Simulation summary

the Ru-Rh compound RuRh [No. 5] ((010) biaxial strain, ε = -1%) was studied in PBEsol, where its density of states N(E) averaged over approximately EF ± 0.2 eV equals 0.913 states/eV per atom, its elastic strain energy equals 5.873 meV per atom and its average of the two in-plane principal stresses (tension taken as positive) equals -6.817 GPa.
TaC (tantalum carbide) [No. 194] was studied in r²SCAN, where its density of states N(E) averaged over approximately EF ± 0.2 eV equals 0.399 states/eV per atom and its mean carrier speed at the Fermi energy equals 6.570 10⁵ m/s.
K2WCl6 [Fm-3m] was studied in PBEsol, where its density of states N(E) averaged over approximately EF ± 0.2 eV equals 0.924 states/eV per atom.
the Rh-Pt compound RhPt [No. 166] ((10-10) biaxial strain, ε = -1.5%) was studied in PBE, where its density of states N(E) averaged over approximately EF ± 0.2 eV equals 1.734 states/eV per atom, its mean carrier speed at the Fermi energy equals 4.174 10⁵ m/s, its elastic strain energy equals 8.370 meV per atom and its average of the two in-plane principal stresses (tension taken as positive) equals -6.353 GPa.
Within PW91, a sheet of LaI2 (lanthanum iodide) is found to have a density of states N(E) averaged over approximately EF ± 0.2 eV of 0.412 states/eV per atom.
body-centered cubic Mo was studied in PBE+SOC, where its density of states N(E) averaged over approximately EF ± 0.2 eV equals 0.628 states/eV per atom and its mean carrier speed at the Fermi energy equals 7.788 10⁵ m/s.
V2H (vanadium hydride) [No. 21] was studied in revPBE, where its density of states N(E) averaged over approximately EF ± 0.2 eV equals 0.672 states/eV per atom and its mean carrier speed at the Fermi energy equals 3.384 10⁵ m/s.
the Ag-Cd-Sn compound Ag5CdSn2 [No. 25] (uniaxial strain ε = -1% along [100]) was studied in vdW-DF-cx, where its density of states N(E) averaged over approximately EF ± 0.2 eV equals 0.245 states/eV per atom, its elastic strain energy equals 0.273 meV per atom and its uniaxial stress (tension positive) equals -0.729 GPa.
HfReS2Te2 [No. 156] (constrained to the MoReS2Te2 lattice) was studied in LDA, where its density of states N(E) averaged over approximately EF ± 0.2 eV equals 0.767 states/eV per atom.
the Fe-Co compound FeCo3 [No. 123] ((001) biaxial strain, ε = -1%) was studied in rev-vdW-DF2, where its density of states N(E) averaged over approximately EF ± 0.2 eV equals 1.111 states/eV per atom, its mean carrier speed at the Fermi energy equals 3.126 10⁵ m/s, its electron spin polarization in an energy window around EF equals -56.59 % and its maximum local spin moment equals 2.353 μB.
α-ZrSi [Pnma] (-2.4% biaxial strain in the (001) plane) was studied in PBE, where its density of states N(E) averaged over approximately EF ± 0.2 eV equals 0.272 states/eV per atom.
Within LDA, CoNiO3 [R-3] is found to have a density of states N(E) averaged over approximately EF ± 0.2 eV of 0.804 states/eV per atom and a maximum local spin moment of 0.000 μB.
LaTiSi2 (lanthanum titanium silicide) [No. 31] was studied in r²SCAN, where its density of states N(E) averaged over approximately EF ± 0.2 eV equals 0.603 states/eV per atom.
Within PBEsol, SiSn [No. 51] (remark: doubtful: the k-mesh, or the interpolation on it, may be too coarse) is found to have a density of states N(E) averaged over approximately EF ± 0.2 eV of 0.386 states/eV per atom and a mean carrier speed at the Fermi energy of 10.12 10⁵ m/s.
Within LDA, IrPdGe2 [P21] is found to have a density of states N(E) averaged over approximately EF ± 0.2 eV of 0.537 states/eV per atom.
Within AM05, CrMnAs2 (chromium manganese arsenide) [No. 164] is found to have a density of states N(E) averaged over approximately EF ± 0.2 eV of 0.677 states/eV per atom, a mean carrier speed at the Fermi energy of 3.399 10⁵ m/s, an electron spin polarization in an energy window around EF of 8.32 % and a maximum local spin moment of 2.780 μB.
WGeSi [I4mm] (+2.25% biaxial strain in the (100) plane) was studied in PBEsol, where its density of states N(E) averaged over approximately EF ± 0.2 eV equals 0.234 states/eV per atom, its mean carrier speed at the Fermi energy equals 4.628 10⁵ m/s, its elastic strain energy equals 19.39 meV per atom and its average of the two in-plane principal stresses (tension taken as positive) equals 9.170 GPa.
the Ag-Cu-In compound AgCuIn [No. 156] was studied in PBEsol, where its density of states N(E) averaged over approximately EF ± 0.2 eV equals 0.224 states/eV per atom.
Within SCAN, the Ru-Ir compound RuIr [No. 187] ((10-10) biaxial strain, ε = -1%) is found to have a density of states N(E) averaged over approximately EF ± 0.2 eV of 0.763 states/eV per atom and a mean carrier speed at the Fermi energy of 6.161 10⁵ m/s.
CoNiSi (cobalt nickel silicide) [No. 216] was studied in PBE, where its density of states N(E) averaged over approximately EF ± 0.2 eV equals 1.504 states/eV per atom, its mean carrier speed at the Fermi energy equals 1.987 10⁵ m/s, its electron spin polarization in an energy window around EF equals -62.57 % and its maximum local spin moment equals 1.164 μB.
Within r²SCAN, Zr2NiZnGe2 (zirconium nickel zinc germanide) [No. 71] is found to have a density of states N(E) averaged over approximately EF ± 0.2 eV of 0.381 states/eV per atom.
Within r2SCAN+rVV10, TiNbN2 (titanium niobium nitride) [No. 123] is found to have a density of states N(E) averaged over approximately EF ± 0.2 eV of 0.443 states/eV per atom and a mean carrier speed at the Fermi energy of 8.155 10⁵ m/s.
Within LDA, Sn3Ge4Si3 [No. 8] ((001) biaxial strain, ε = -3%) is found to have a density of states N(E) averaged over approximately EF ± 0.2 eV of 0.105 states/eV per atom, an elastic strain energy of 18.78 meV per atom and an average of the two in-plane principal stresses (tension taken as positive) of -3.988 GPa.
PdNi3Ge4 (palladium nickel germanide) [No. 6] (uniaxial strain ε = +3% along [010]) was studied in PBEsol, where its density of states N(E) averaged over approximately EF ± 0.2 eV equals 0.335 states/eV per atom.